MgIn2SnAs4 (I-42m), temperature: 300 K; r²SCAN+rVV10; frequency below which heat is carried (50%) 32 cm-1; frequency below which heat is carried (90%) 76 cm-1
MgInGaSe4 (I-4), temperature: 600 K; r²SCAN+rVV10; frequency below which heat is carried (50%) 32 cm-1; frequency below which heat is carried (90%) 64 cm-1
tetragonal YC2 (I4/mmm), temperature: 600 K; r2SCAN; frequency below which heat is carried (50%) 103 cm-1; frequency below which heat is carried (90%) 152 cm-1
SnGeO3 (R-3), at 600 K; r²SCAN+rVV10; frequency below which heat is carried (50%) 47 cm-1; frequency below which heat is carried (90%) 135 cm-1
Na4B2O5 (C2/c), temperature: 300 K; r2SCAN; frequency below which heat is carried (50%) 66 cm-1; frequency below which heat is carried (90%) 196 cm-1
Ga2O(PO4) (P-1), temperature: 600 K; r2SCAN; frequency below which heat is carried (50%) 98 cm-1; frequency below which heat is carried (90%) 546 cm-1
La2MgZrO6 (P21/c), at 300 K; r2SCAN; frequency below which heat is carried (50%) 50 cm-1; frequency below which heat is carried (90%) 167 cm-1
Ba4CeMn3O12 (R-3m), temperature: 600 K; r²SCAN+U; frequency below which heat is carried (50%) 68 cm-1; frequency below which heat is carried (90%) 318 cm-1
Y2MnS4 (Fd-3m), at 600 K; r2SCAN; frequency below which heat is carried (50%) 34 cm-1; frequency below which heat is carried (90%) 99 cm-1
In2Se3 (R-3c), temperature: 600 K; r²SCAN+rVV10; frequency below which heat is carried (50%) 36 cm-1; frequency below which heat is carried (90%) 108 cm-1
PbGe(PO4)2 (C2/c), temperature: 300 K; r2SCAN; frequency below which heat is carried (50%) 128 cm-1; frequency below which heat is carried (90%) 417 cm-1
SrMg2CrN4 (Pmn21), temperature: 300 K; r2SCAN; frequency below which heat is carried (50%) 57 cm-1; frequency below which heat is carried (90%) 216 cm-1
Ba2NiTe4O10Cl2 (P-1), at 600 K; r²SCAN+U; frequency below which heat is carried (50%) 38 cm-1; frequency below which heat is carried (90%) 290 cm-1
Mg2CdO3 (Cc), at 300 K; r2SCAN; frequency below which heat is carried (50%) 55 cm-1; frequency below which heat is carried (90%) 236 cm-1
In4GeS4 (Pa-3), temperature: 600 K; r2SCAN; frequency below which heat is carried (50%) 22 cm-1; frequency below which heat is carried (90%) 43 cm-1
MnAl2SeS3 (P1), temperature: 300 K; r2SCAN; frequency below which heat is carried (50%) 46 cm-1; frequency below which heat is carried (90%) 90 cm-1